[r²SCAN] Li2MgHf2N4 (space group Pm): cell volume per atom = 11.0 Å³ per atom
[r²SCAN+rVV10] Y3RhC4 (space group Immm): formation energy = -0.47 eV per atom
[HSE06] Ga4SbP3 (space group Pmn21): calculated E_gap = 1.62 eV
[HSE06] Cu8Mo3O16(SO4) (space group Pm): calculated E_gap = 3.22 eV
[r²SCAN+rVV10] CsGe6Nb24Te24 (space group P-62m): net magnetization = 0.00 Bohr magnetons per atom
[r²SCAN+rVV10] Rb3InSb2 (space group Ibam): bulk elastic modulus = 14 GPa
[r²SCAN] (210)-oriented AlOF surface (space group Pnma): surface energy γ = 1.19 J/m^2
[HSE06] Sn2TeI2 (space group R-3m): calculated E_g (direct) = 1.26 eV
[r²SCAN] RbVMoO6 (space group Pnma): net magnetization = 0.00 Bohr magnetons per atom
[r²SCAN+rVV10] KLiBa2Th4N3F13 (space group Cmmm): shear modulus = 51 GPa, elastic modulus = 130 GPa
[r²SCAN] (11-20)-oriented BeB31ON31 surface (space group R3m): surface energy γ = 2.82 J/m^2
[r²SCAN] Mn2WAl (space group Fm-3m): volumetric mass density = 9.34 g/cm^3, energy relative to the most stable decomposition products = 93 meV per atom, E_coh per atom = 4.58 eV per atom, electronic density of states at the Fermi level N(E_F) = 0.38 per eV per atom
[r²SCAN] Sc6Cu3Ga (space group P4/nmm): formation energy = -0.29 eV per atom
[r²SCAN] Hf3GeSi2O12 (space group C2/c): cell volume per atom = 9.9 Å³ per atom
[PBEsol] MgRe2Al (space group P4mm): net magnetization = 0.00 Bohr magnetons per atom
[r²SCAN+rVV10] Mo8TcS15 (space group P3m1): highest magnetic moment on any atom = 2.67 Bohr magnetons, spontaneous magnetization = 0.00 T, magnetic energy difference ΔE = E_other − E_FM (lowest-energy other order) = -24 meV per magnetic atom
[r²SCAN] NaMgN (space group P4/nmm): net magnetization = 0.00 Bohr magnetons per atom
[HSE06] TiVO4 (space group C2221): highest magnetic moment on any atom = 0.76 Bohr magnetons, spontaneous magnetization = 0.17 T, magnetic energy difference ΔE = E_other − E_FM (lowest-energy other order) = 7 meV per magnetic atom
[r²SCAN] HfTaB2C (space group R-3m), Cu in dilute solid solution: enthalpy of dissolution per Cu atom = 1.39 eV, enthalpy of solution of Cu at saturation = 1.39 eV, change in crystal volume on incorporating a single copper impurity = 8.4 Å3, change in heat of solution ΔH_sol on going from the elemental reference to saturation = 0.00 eV
[HSE06] Li4Ca2Cu6As4S13 (space group I-42m): net magnetization = 0.00 Bohr magnetons per atom
[HSE06] CaMgW2O8 (space group C2/m): calculated E_g (direct) = 5.95 eV, volumetric mass density = 5.08 g/cm^3, energy relative to the most stable decomposition products = 58 meV per atom
[PET-MAD] (100)-oriented Pd30Zn4As surface (space group Amm2): adsorption energy of intact H2 from a machine-learned potential, with geometries optimized by the same potential = -0.38 eV
[r²SCAN] (0001)-oriented hexagonal La2O3 surface: surface energy γ = 0.80 J/m^2
[HSE06] Hf2Co2SbAs (space group I-42d): calculated E_gap = 1.59 eV
[r²SCAN] (010)-oriented RhTa7Nb7ReO40 surface (space group Cm): surface energy γ = 1.14 J/m^2
[r²SCAN] (0001)-oriented Ti3Ga2B4 surface (space group P-3m1): surface energy γ = 0.66 J/m^2
[r²SCAN] (01-18)-oriented Ta9Au2 surface (space group R-3m): WF = 4.32 eV
[r²SCAN] AlTiSbO6 (space group Pnc2): volumetric mass density = 5.34 g/cm^3, energy relative to the most stable decomposition products = 24 meV per atom, E_coh per atom = 5.72 eV per atom
[r²SCAN] Sc4V6C9 (space group Cm): volumetric mass density = 4.89 g/cm^3, energy relative to the most stable decomposition products = 76 meV per atom, E_coh per atom = 6.51 eV per atom, electronic density of states at the Fermi level N(E_F) = 0.30 per eV per atom
[the study of adsorption in HSE06+D4 (starting from r²SCAN's structures)] 2H-SiC (space group P63mc), (10-10) surface, slab: large: HSE06-D4 E_ad of H = -1.01 eV
[r²SCAN+rVV10] RbNa2Bi3Te3S3 (space group C2/m): net magnetization = 0.00 Bohr magnetons per atom
[r²SCAN] W2NiRh2Ir3 (space group Amm2): shear modulus = 155 GPa, elastic modulus = 403 GPa